DFT results

formula & space group & theory & remark & result \\
\hline
PtAu$_{2}$Bi$_{6}$ & No. 162 & r2SCAN+rVV10 & - & electrons per atom (filled shells, Bi 6p) 3.2; band centre from the Fermi level (filled shells, Bi 6p) -3.01 eV \\
Mg$_{3}$ReH$_{7}$ & No. 194 & DFT (r2SCAN) & - & shear modulus 49.8 GPa; Young's modulus 120 GPa; Poisson ratio 0.20; density 4.16 g/cm³; hydrostatic bulk modulus 66.1 GPa; universal anisotropy index 0.19 \\
Ba$_{2}$Au$_{7}$As & No. 115 & DFT (r2SCAN) & - & reflectance (450 nm) 53 %; reflectance (550 nm) 55 %; reflectance (633 nm) 57 %; reflectance (650 nm) 57 % \\
YPd$_{2}$Si & No. 62 & DFT (r2SCAN) & - & shear modulus 51.9 GPa; Young's modulus 138 GPa; Poisson ratio 0.33; density 7.82 g/cm³; hydrostatic bulk modulus 135 GPa; universal anisotropy index 0.17 \\
AcCCl & No. 12 & hybrid DFT (HSE06) & - & theoretical band gap 0.00 eV \\
TaFe$_{4}$In & No. 216 & DFT (r2SCAN) & - & states at the Fermi level 0.38 per eV per atom \\
Nd$_{5}$Tc$_{2}$O$_{12}$ & No. 12 & r2SCAN shifted to the HSE06 gap & 4f levels left out & theoretical onset above band gap 0.07 eV; onset of direct absorption at 10 per μm 1.24 eV; direct absorption at 589 nm 0.00 per μm; efficiency of an ideal solar cell 0.5 μm thick by direct absorption 13.3 % \\
Ag3TaTe4 & P-43m & r2SCAN+rVV10 & - & volume 32.0 Å³/atom \\
ScPd4In & C2/m & DFT (r2SCAN) & - & quadrupole coupling size (In) 36.8 MHz; highest NQR line (In) 6.14 MHz \\
MgTi$_{5}$Zn$_{6}$ & No. 71 & DFT (r2SCAN) & - & states at the Fermi level per eV per atom of its element (Ti 3d) 0.74; states at the Fermi level per eV per atom of its element (Zn 3d) 0.011 \\
Ta$_{5}$W$_{4}$Al & No. 123 & DFT (r2SCAN) & - & formation energy -0.13 eV/atom \\
KPbCo$_{2}$Cl$_{8}$ & No. 148 & r2SCAN+U+rVV10 & - & theoretical band gap with spin-orbit coupling 0.00 eV \\
CaMn5Cl12 & C2/m & r2SCAN+U+rVV10 & - & magnetisation 0.14 T \\
GdRhZn & Pnma & DFT (r2SCAN) & - & log moment slope with log volume 0.04; hydrostatic bulk modulus 106 GPa \\
InAlCr2O6 & R3 & r2SCAN+U & - & quadrupole coupling size (Al) 2.03 MHz; highest NQR line (Al) 0.609 MHz \\
YPt$_{2}$Au$_{3}$ & No. 44 & DFT (r2SCAN) & - & nearest neighbours (Au–Au) 2.69 Å; nearest neighbours (Pt–Au) 2.69 Å; nearest neighbours (Y–Pt) 3.09 Å \\